DFT results

Crystal & Theory & Remark & Segregation energy from its most stable site in bulk Ir (negative if bound) [eV] \\
\hline
Sn diffusion along the Σ11 (113)[1-10] symmetric tilt grain boundary in fcc Ir & RPBE & the same calculation in r2SCAN missed its lab check & -0.43 \\